First-principles data

1. polar orthorhombic HfO<sub>2</sub> with Ti substituting for 9.38% of the cations, stress-free, one quasi-random Hf29Ti3O64 cell, lowest unconstrained path found for polarization reversal in 32 formula units: HSE06 on r2SCAN+rVV10 geometries (remark: not checked against measurements; the saddle is unconfirmed) activation barrier for ferroelectric switching 9.9 meV per formula unit